DFT results

1. InGaTe2 (R-3m): LDA density of states within about 0.4 eV of the Fermi energy 0.406 states/eV per atom
2. cubic V3Si, manganese atom occupying a vanadium lattice site, 1/24 substitution: PBEsol density of states within about 0.4 eV of the Fermi energy 1.180 states/eV per atom
3. ZrRuSi (P-62m): r²SCAN (remark: doubtful) density of states within about 0.4 eV of the Fermi energy 0.422 states/eV per atom
4. TiNb3Mo2C3 (P3m1), vanadium atom occupying a titanium lattice site, 1/4 substitution: PBE density of states within about 0.4 eV of the Fermi energy 0.516 states/eV per atom
5. TaWSi4 (C2/m): PBEsol density of states within about 0.4 eV of the Fermi energy 0.240 states/eV per atom
6. beta-MoGe2 (I4/mmm): PBE density of states within about 0.4 eV of the Fermi energy 0.269 states/eV per atom
7. Cr2Tl (I4/mmm), neutral Tl vacancy, 27-atom cell: PBE density of states within about 0.4 eV of the Fermi energy 0.938 states/eV per atom
8. pyrite CuS2, neutral oxygen interstitial defect, 24-site supercell: LDA density of states within about 0.4 eV of the Fermi energy 0.445 states/eV per atom
9. KLaMoO4 (P4/nmm), bismuth atom occupying a molybdenum lattice site, 1/4 substitution: PBEsol density of states within about 0.4 eV of the Fermi energy 0.281 states/eV per atom, spin polarization near the Fermi level 43.20 %, net spin magnetization integrated over the cell 3.707 Bohr magnetons, highest spin magnetic moment among all atomic sites 0.507 Bohr magnetons
10. LaMo6S8 (R-3), neutral Mo vacancy, 30-atom cell: r²SCAN (remark: doubtful: the average over energy may be far from the value at the Fermi level itself, and can even change the other way) density of states within about 0.4 eV of the Fermi energy 0.271 states/eV per atom
11. Ti2CN (Pmm2): PBE (remark: doubtful) density of states within about 0.4 eV of the Fermi energy 0.659 states/eV per atom
12. C15b Laves phase CaMgNi4, neutral boron interstitial defect, 24-site supercell: LDA density of states within about 0.4 eV of the Fermi energy 0.801 states/eV per atom
13. PtNi3Si4 (Pm): r²SCAN density of states within about 0.4 eV of the Fermi energy 0.270 states/eV per atom
14. HfZrTiN3 (P3m1), sodium atom occupying a zirconium lattice site, 1/4 substitution: PBE density of states within about 0.4 eV of the Fermi energy 0.332 states/eV per atom
15. Mo3SnS8 (P-6m2), rhenium atom occupying a molybdenum lattice site (site 2 of 2), Re doping level: 16.7%: rev-vdW-DF2 density of states within about 0.4 eV of the Fermi energy 0.198 states/eV per atom, spin polarization near the Fermi level 5.31 %
16. TaWS2Se2 (P3m1), neutral sulfur vacancy defect (next to 3 Ta), 24-site supercell: r²SCAN (remark: doubtful) density of states within about 0.4 eV of the Fermi energy 0.305 states/eV per atom
17. TaMoSSe3 (P3m1), phosphorus atom occupying a selenium lattice site (site 2 of 3), P doping level: 16.7%: PBE+D3(BJ) density of states within about 0.4 eV of the Fermi energy 0.421 states/eV per atom
18. ε-TiO, zirconium atom occupying a titanium lattice site (6-fold site), 1/18 substitution: GFN1-xTB (tight binding) density of states within about 0.4 eV of the Fermi energy 1.178 states/eV per atom
19. WMoN2 (Pmm2), V substituting for W, 1 in 8: optB88-vdW density of states within about 0.4 eV of the Fermi energy 0.549 states/eV per atom
20. SiGe5C2 (P-42m), phosphorus atom occupying a germanium lattice site (next to 4 Ge), 1/20 substitution: PBE density of states within about 0.4 eV of the Fermi energy 0.119 states/eV per atom
21. Ag10NiPdSn4 (Fmm2): LDA density of states within about 0.4 eV of the Fermi energy 0.341 states/eV per atom
22. TaNbMo2C2 (P3m1): LDA density of states within about 0.4 eV of the Fermi energy 0.407 states/eV per atom
23. MnPd2 (Pnma), neutral Pd vacancy (site 2 of 2), 24-atom cell: r²SCAN density of states within about 0.4 eV of the Fermi energy 0.347 states/eV per atom, net spin magnetization integrated over the cell 0.032 Bohr magnetons, highest spin magnetic moment among all atomic sites 4.194 Bohr magnetons
24. HfTa2C3 (P-3m1), neutral carbon vacancy defect (next to 6 Ta), 24-site supercell: PBEsol density of states within about 0.4 eV of the Fermi energy 0.288 states/eV per atom
25. TiHfCN (R-3m): r²SCAN density of states within about 0.4 eV of the Fermi energy 0.293 states/eV per atom
26. rock-salt ZrN (Fm-3m): AM05 density of states within about 0.4 eV of the Fermi energy 0.318 states/eV per atom
27. TiVCo2Si2 (P21/m): PBEsol density of states within about 0.4 eV of the Fermi energy 0.802 states/eV per atom
28. Pt4Ge3Si3 (P-6m2), neutral germanium vacancy defect (7-fold site), 30-site supercell: PW91 density of states within about 0.4 eV of the Fermi energy 0.334 states/eV per atom
29. Zr2CSn MAX phase, neutral tin vacancy defect, 32-site supercell: r²SCAN density of states within about 0.4 eV of the Fermi energy 0.434 states/eV per atom
30. TiS2 (P-3m1), neutral titanium vacancy defect, 27-site supercell: PBE+D3(BJ) density of states within about 0.4 eV of the Fermi energy 0.367 states/eV per atom
31. SnGe6C (P3m1), neutral Sn vacancy, 32-atom cell: PBEsol density of states within about 0.4 eV of the Fermi energy 0.186 states/eV per atom
32. Ta2AgAl5 (P4/mmm): r²SCAN density of states within about 0.4 eV of the Fermi energy 0.498 states/eV per atom